Formula	System	Method	Remark	Result
bare Ru(0001)	reaction Ru(tmm)(CO)3 → Ru(tmm)(CO)3* (between the inhibitors; Ru(tmm)(CO)3 = tricarbonyl(trimethylenemethane)ruthenium) at a full inhibitor layer of trimethylamine (bound by NMe3 → C3H8N* + ½ H2; 3.2 per nm²), less one molecule per cell,, 1.57 nm² cell	rev-vdW-DF2//r²SCAN+rVV10	not checked against measurements; the top may be a constrained point on the way into the layer	TS energy relative to separated reactants -0.22 eV; E_TS − E_IS, with the adsorbed state as initial state (IS) 0.44 eV
methylated amorphous SiO₂ with 2.8 × 10¹⁴ Si-CH₃/cm² and 1.4 × 10¹⁴ OH/cm² (SiOCH model)	reaction O-H* + Ru(tmm)(CO)3 → O-Ru(CO)3(tmm·H)* (Ru(tmm)(CO)3 = tricarbonyl(trimethylenemethane)ruthenium) at a full inhibitor layer of (dimethylamino)trimethylsilane (bound by SiMe3(NMe2) + H* → SiC3H9* + C2H7N; 0.7 per nm²), in-plane cell area 1.45 nm²	HSE06-D3(BJ)//r²SCAN+rVV10	not checked against measurements; one patch of a glass that a learned potential made; the slab may have a lower form	TS energy relative to separated reactants 1.36 eV; E_TS − E_IS, with the adsorbed state as initial state (IS) 1.98 eV; ΔE‡ shift of the TS level by the inhibitor (inhibited − uninhibited, best site on each) 0.92 eV; E(adsorbed products) − E(separated reactants) 0.35 eV
amorphous Si₃N₄ with surface densities of 4.3 NH₂ and 4.3 NH per nm²	reaction [C5H7O2]* + Hf(OiPr)4 → OiPr* + [C5H7O2]Hf(OiPr)3 (Hf(OiPr)4 = tetraisopropoxohafnium) at a full inhibitor layer of acetylacetone (enol) (bound by Hacac + NH2* → C5H7O2* + NH3; 3.4 per nm²), in-plane cell area 1.16 nm²	ωB97M-V//r²SCAN+rVV10	not checked against measurements; from a constrained structure, not a true saddle; its edge-sharing tetrahedra may be unusually reactive; one patch of a glass that a learned potential made; the slab has a lower form	TS energy relative to separated reactants 3.97 eV
bare W(110) slab	reaction HfCl4 → HfCl3* + Cl* at a full inhibitor layer of diethyl sulfide (bound by Et2S → C2H5S* + C2H5*; 2.7 per nm²), less one molecule per cell,, in-plane cell area 1.48 nm²	rev-vdW-DF2//r²SCAN+rVV10	not checked against measurements	TS energy relative to separated reactants -1.79 eV; E_TS − E_IS, with the adsorbed state as initial state (IS) 0.34 eV; ΔE‡ shift of the TS level by the inhibitor (inhibited − uninhibited, best site on each) 0.83 eV; E(adsorbed products) − E(separated reactants) -1.88 eV
amorphous Al2O3 with 7.2 OH per nm²	reaction O-H* + MoO2Cl2 → O-MoO2Cl* + HCl at a full inhibitor layer of pivalic acid (bound by tBuCOOH + OH* → C5H9O2* + H2O; 3.6 per nm²), less one molecule per cell,, 1.11 nm² cell	ωB97M-V//r²SCAN+rVV10	not checked against measurements; from a constrained structure, not a true saddle; one patch of a glass that a learned potential made; the slab has a lower form; the true top may be higher	TS energy relative to separated reactants 0.04 eV; E_TS − E_IS, with the adsorbed state as initial state (IS) 1.11 eV
amorphous HfO2 with 6.7 OH per nm²	reaction Ru(EtCp)2 → Ru(EtCp)* + EtCp* (Ru(EtCp)2 = bis(ethylcyclopentadienyl)ruthenium), 1.19 nm² cell	HSE06-D3(BJ)//r²SCAN+rVV10	r2SCAN+rVV10 missed its lab check on barriers; one patch of a glass that a learned potential made; the saddle may be that of another motion	TS energy relative to separated reactants 1.68 eV